Computed values

transition-state theory on r2SCAN+rVV10 run on OH-terminated amorphous HfO2 (6.7 OH nm⁻²), reaction O-[C3H9Si]* + LaCp3 → O-La(C5H5)2* + [C3H9Si]C5H5 (LaCp3 = tris(cyclopentadienyl)lanthanum) at a full inhibitor layer of (dimethylamino)trimethylsilane (bound by SiMe3(NMe2) + H* → SiC3H9* + C2H7N; 2.5 per nm²), less one molecule per cell,, at a gas pressure of 10 Pa, in a 1.19 nm² simulation cell (remark: not checked against measurements; a spectator ligand has slipped on or left its metal; one patch of a glass that a learned potential made; with estimated vibrations) finished: log10 of net reaction events per site per second at 150 °C, disregarding competing reactions = -18.1, log10 of net reaction events per site per second at 250 °C, disregarding competing reactions = -14.9, log10 of net reaction events per site per second at 350 °C, disregarding competing reactions = -12.9
rev-vdW-DF2//r2SCAN+rVV10 run on bare W(110) surface, H2O adsorbed on a full inhibitor layer of HCOOH (bound by HCOOH → CHO2* + ½ H2; 7.4 per nm²), simulation cell cross-section 1.48 nm² (remark: r2SCAN+rVV10 missed its lab check on layers' densities and losses) finished: non-dissociative adsorption energy (negative if bound) = -0.54 eV
transition-state theory on ωB97M-V//r2SCAN+rVV10 run on amorphous SiO2 with 4.1 OH per nm², reaction O-[C3H9Si]* + Ta(NtBu)(NMe2)3 → O-Ta(NtBu)(NMe2)2* + [C3H9Si]NMe2 (Ta(NtBu)(NMe2)3 = (tert-butylimido)tris(dimethylamido)tantalum) at a full inhibitor layer of (dimethylamino)trimethylsilane (bound by SiMe3(NMe2) + H* → SiC3H9* + C2H7N; 2.8 per nm²), 1.45 nm² cell, gas at 10 Pa (remark: not checked against measurements; from a constrained structure, not a true saddle; one patch of a glass that a learned potential made; the slab has a lower form; with estimated vibrations) finished: log10 k_fwd (k_fwd in s⁻¹, adsorbed reactant) at 250 °C = -13.0
transition-state theory on optB88-vdW//r2SCAN+rVV10 run on bare Ru(10-10) surface, reaction Ru(EtCp)2 → Ru(EtCp)* + EtCp* (Ru(EtCp)2 = bis(ethylcyclopentadienyl)ruthenium) at a full inhibitor layer of aniline (bound by aniline → C6H6N* + ½ H2; 3.3 per nm²), at a gas pressure of 10 Pa, in a 0.92 nm² simulation cell (remark: not checked against measurements; crowded by its periodic images; from a constrained structure, not a true saddle; its electronic state is in doubt; r2SCAN+rVV10's magnetism here may be an artefact; the final products' energy is unknown; the inhibitors move aside, over an unknown barrier; with estimated vibrations) finished: log10 of net reaction events per site per second at 150 °C, disregarding competing reactions = -52.9, log10 of net reaction events per site per second at 250 °C, disregarding competing reactions = -42.8, log10 of net reaction events per site per second at 350 °C, disregarding competing reactions = -36.0
r2SCAN+rVV10 run on TiN(111), with a full layer of O in the places of the next N, and H on one O in three, carrying the product of O-H* + Mo(NMe2)4 → O-Mo(NMe2)3* + HNMe2, H2 adsorbed, simulation cell cross-section 0.93 nm² (remark: the precursor's own reaction is doubtful) finished: supercell dipole moment change due to adsorption, positive when the positive end points to the vacuum = -0.02 e Å, adsorption-induced change in work function, ΔW = 0.03 eV, shift in the adsorption energy due to zero-point vibrations = 0.07 eV, harmonic-limit adsorption entropy at 250 °C, 1 bar = -80 J/(mol K)